Compound  Symmetry  Case  Functional  Volumetric strain [%]
HfNbNi2  P4/mmm  external pressure of 9 GPa  GGA-PBEsol  -4.294
As2AlB3N6  P3m1  external pressure of 2 GPa  r2SCAN+D3(BJ)  -3.900
SnGeN2  I-42d  external pressure of 8 GPa  r²SCAN  -6.557
Fe3SO6  R3  external pressure of 5 GPa  r²SCAN  -7.229
Si3C2Sn  P3m1  at 8 GPa  rev-vdW-DF2  -8.450
ZnIn2SnO6  P-6m2  external pressure of 1.5 GPa  GGA-PBE  -1.067
Li2Br3  R-3c  external pressure of 4 GPa  GGA-PBEsol  -11.69
HfZrSe4  P-4m2  external pressure of 1 GPa  GGA-PBEsol  -1.115